Computed values

Within r2SCAN meta-GGA, SrPt₂O₄ (space group P1̄) is found to have a NN Pt–O separation of 1.97 Å and a NN Sr–O separation of 2.49 Å.
Ca₂Pd₄Sb₃ (space group Cmce) was studied in r2SCAN meta-GGA, where its NN Pd–Sb separation equals 2.69 Å and its NN Ca–Pd separation equals 3.03 Å.